hydrogen interstitial in a-InGaZnO4, defect charge -1, H bridging In and Ga at 1.88 and 1.95 Å respectively, H to nearest O 2.49 Å by r2SCAN (remark: a learned potential made the glass; this method's wavenumbers just missed their lab check) => highest hydrogen mode frequency, harmonic 1357 1/cm, Bader charge of H -0.48 e